a shorted capacitor of wurtzite Al0.67Sc0.33N (0001) between Pt(111) electrodes, 8 cation planes thick, ordered alloy with zigzag chains of the rarer cation, fcc Pt strained to fit the film, single domain, with 1/3 F added for each outermost cation at its top interface, polarized toward the top interface by RPBE on r2SCAN+rVV10 geometries (remark: not checked against measurements; includes any change in the interface's reconstruction) → energy change from the stoichiometric interface (relative to F2 at 0 K, uncorrected) -1.85 eV per F added